Hg3S2Se (C2); LDA; volume: 21 Å³/atom
BaSrIn4O8 (Pm); MACE-MPA-0 (machine-learned potential); bulk modulus: 93 GPa
SrCa3Pt4Ga2 (C2); r2SCAN; mean distance from Ca to its 15 nearest neighbours: 3.366 Å; mean distance from Sr to its 15 nearest neighbours: 3.375 Å
Ag₂CdGeTe₄ (I4̄2m); MACE-MPA-0 (machine-learned potential); bulk modulus: 34 GPa
molybdenum diarsenide (P6̄m2), on the lattice of CrAs2; PBEsol (remark: without LO-TO splitting); top optical phonon: 392 cm-1
Ga6N2P3As (P3m1); PBEsol+D3(BJ); density of states within about 0.4 eV of the Fermi level: 0.066 states/eV per atom
Rh₃Cu intermetallic (P4/mmm); PBEsol; elastic constant C33: 317.9 GPa; elastic constant C44: 163.8 GPa; Poisson's ratio (Hill average): 0.284; longitudinal speed of sound in a polycrystal: 5.965 km/s; transverse speed of sound in a polycrystal: 3.278 km/s; elastic Debye temperature: 462.0 K
barium zinc indium germanide (BaZnIn₂Ge) (Imm2); HSE12s; volume: 26 Å³/atom
wurtzite indium phosphide, -2.4% biaxial strain in the (11-20) plane, other dimensions held; Vashishta (force field); energy relative to the unstrained cell: 13.81 meV/atom; mean in-plane stress, positive in tension: -3.647 GPa
LaY₂F₃At₆ (Cm); MS2 (remark: doubtful: it includes the strain energy of another functional's geometry); energy of formation: -2.4 eV/atom
Ba₂Au₂CoO₂Se₂ (I4/mmm); HSE06 (remark: doubtful: it relaxed to a cell whose proportions differ from the given one's by over 8%); calculated band gap: 0.7 eV
NaLiScMnSe₄ (P2/m); r2SCAN+rVV10; density of states within about 0.4 eV of the Fermi level: 0.238 states/eV per atom; spin polarisation near the Fermi level: 89.44 %; largest spin moment on one atom: 4.069 μB